r²SCAN+rVV10 run on BaBi2Te4 (space group Cmcm) finished: DOS effective mass md* of the conduction band = 0.25 m_e, effective density of states for electrons at T = 300 K = 3.2e+18 cm⁻³, splitting between the lowest and second-lowest conduction bands = 0.04 eV, hole mass = 1.5 m_e, valence band DOS mass = 2.0 m_e, VB effective density of states at 300 K = 7.2e+19 cm⁻³